DFT results

C at the asymmetric 22° grain boundary (10 -9 -1 7)/(5 -11 6 7) in hcp Ru (lowest arrangement found, 3.37 solute atoms per nm²) was studied in DFT (r2SCAN) (remark: not checked against measurements), where its per-solute average segregation energy vs. the ground-state site in bulk Ru, negative if bound equals -1.61 eV.